r2SCAN+rVV10 run on Hf(NMe2)4 adsorbed on GaN(10-10), with one OH on each top Ga and one H on each top N, coverage 1.01 per nm², intact (remark: at best metastable, as a reacted form is lower in r2SCAN+rVV10) finished: shortest interfacial Hf-O bond, adsorbate Hf to substrate O = 2.32 Å, shortest hydrogen bond donated by surface O-H groups, H···N distance = 1.75 Å, largest change in Hf-N bond length on adsorption = 0.077 Å, largest change in C-N bond length on adsorption = 0.015 Å